r²SCAN+rVV10 gives neutral Li in an interstitial position (Liᵢ) in B₅N₄P (No. 44) (70-atom cell, from the pure elements) (remark: doubtful: the cell isn't fully relaxed) a formation enthalpy of 5.02 eV.